Simulation summary

orthorhombic AlZn2Au2 (space group Cmc2_1, no. 36), (100) slab, 8.7-Å-thick slab; PET-OMat-S (machine-learned potential); surface energy: 0.89 J/m2
rhombohedral nickel stannate (space group R-3, no. 148), (10-11) slab, 8.6-Å-thick slab; r2SCAN; surface energy: 1.67 J/m2
tetragonal CuLuAs2 (space group P4/nmm, no. 129), (100) slab, 5.7-Å-thick slab; mBEEF (remark: doubtful: it includes the strain energy of another functional's geometry); surface energy: 1.26 J/m2
cubic AlAu2 (space group Fm-3m, no. 225), (110) slab, 8.5-Å-thick slab; PET-OMAD-S (machine-learned potential); surface energy: 0.93 J/m2
orthorhombic Y2Mg (space group Cmcm, no. 63), (001) slab, 5.4-Å-thick slab; PET-OMAD-S (machine-learned potential); surface energy: 0.81 J/m2
tetragonal CaSr8 (space group I4/mmm, no. 139), (110) slab, 17.6-Å-thick slab; PET-OMat-S (machine-learned potential); surface energy: 0.30 J/m2
tetragonal PdIr4Nb5 (space group P4/mmm, no. 123), (101) slab, 11.2-Å-thick slab; r2SCAN; surface energy: 2.73 J/m2
orthorhombic Mn3P (space group Cmcm, no. 63), (001) slab, 6.9-Å-thick slab; PET-OMat-S (machine-learned potential) (remark: not the ground state); surface energy: 2.17 J/m2
orthorhombic Ni4Pt3Fe (space group Immm, no. 71), (010) slab, 3.7-Å-thick slab; r2SCAN+rVV10 (remark: doubtful: it includes the strain energy of another functional's geometry); surface energy: 2.63 J/m2
NiAs-type titanium monosulfide, (11-20) slab, 4.8-Å-thick slab; AM05 (remark: doubtful: it includes the strain energy of another functional's geometry); surface energy: 1.41 J/m2
cubic CuBaSi (space group P2_13, no. 198), (001) slab, 6.5-Å-thick slab; r2SCAN+SOC (remark: doubtful: it includes the strain energy of another functional's geometry); surface energy: 0.74 J/m2
orthorhombic CaBa5 (space group Amm2, no. 38), (010) slab, 4.3-Å-thick slab; PBEsol (remark: doubtful: the cells may differ in a second way, such as a distortion that only some of them made, so their differences needn't come from the stated change); surface energy: 0.41 J/m2
tetragonal CuAuPtTi (space group I-4m2, no. 119), (100) slab, 5.8-Å-thick slab; r2SCAN; surface energy: 1.92 J/m2
tetragonal CuHfSc (space group I4mm, no. 107), (110) slab, 8.9-Å-thick slab; r2SCAN; surface energy: 1.45 J/m2
gadolinium aluminate perovskite (space group Pnma, no. 62), (100) slab, 8.0-Å-thick slab; SevenNet-l3i5 (machine-learned potential); surface energy: 1.33 J/m2
tetragonal BiSc3Te2 (space group I4/mmm, no. 139), (110) slab, 8.8-Å-thick slab; TM (remark: doubtful: it includes the strain energy of another functional's geometry); surface energy: 0.53 J/m2
TaFeB4 (space group P6/mmm), (11-20) surface, 7.7 Å film; PBEsol; surface energy: 2.93 J/m2
trigonal Cd2MgS2Te (space group P3m1, no. 156), (11-20) slab, 8.5-Å-thick slab; PBEsol; surface energy: 0.32 J/m2
CaMgGe (space group Pnma), (100) surface, 7.4 Å film; r2SCAN+rVV10; surface energy: 1.01 J/m2
orthorhombic copper germanium selenide (space group Cmc2_1, no. 36), (010) slab, 10.1-Å-thick slab; HISS (remark: doubtful: it includes the strain energy of another functional's geometry); surface energy: 0.28 J/m2
tetragonal Ag2MgGeTe4 (space group I-42m, no. 121), (100) slab, 15.8-Å-thick slab; WC (remark: doubtful: it includes the strain energy of another functional's geometry); surface energy: 0.52 J/m2
tetragonal FeRu2Nb (space group P4/mmm, no. 123), (110) slab, 6.6-Å-thick slab; r2SCAN (remark: doubtful); surface energy: 2.51 J/m2
cubic RuMnNbTi (space group F-43m, no. 216), (110) slab, 8.6-Å-thick slab; HISS (remark: doubtful: it includes the strain energy of another functional's geometry); surface energy: 3.36 J/m2
EuHg3 (space group P63/mmc), (0001) surface, 7.6 Å film; r2SCAN (remark: not the ground state); surface energy: 0.58 J/m2
tetragonal aluminum niobate (space group I4_1md, no. 109), (100) slab, 9.7-Å-thick slab; r2SCAN+D3(BJ); surface energy: 1.31 J/m2
monoclinic PdMnTe4 (space group C2/m, no. 12), (010) slab, 4.0-Å-thick slab; MACE-MPA-0 (machine-learned potential); surface energy: 0.33 J/m2
hexagonal Sn3AgPd5 (space group P6_3/mcm, no. 193), (10-10) slab, 13.7-Å-thick slab; MACE-MPA-0 (machine-learned potential); surface energy: 0.74 J/m2
cubic SiN2 (space group Pa-3, no. 205), (001) slab, 6.7-Å-thick slab; non-SCC DFTB (tight binding); surface energy: -0.18 J/m2
hexagonal InZnMg (space group P-6m2, no. 187), (11-20) slab, 6.9-Å-thick slab; HSE06 (remark: doubtful: it includes the strain energy of another functional's geometry); surface energy: 0.59 J/m2
IrP2 (space group P21/c), (010) surface, 14.5 Å film; r2SCAN+D3(BJ)-ATM; surface energy: 2.12 J/m2
orthorhombic CuScB (space group Cmcm, no. 63), (100) slab, 6.8-Å-thick slab; r2SCAN+D3(BJ)-ATM; surface energy: 2.58 J/m2
cubic potassium astatide (space group Fm-3m, no. 225), (001) slab, 14.4-Å-thick slab; r2SCAN+D3(BJ)-ATM; surface energy: 0.15 J/m2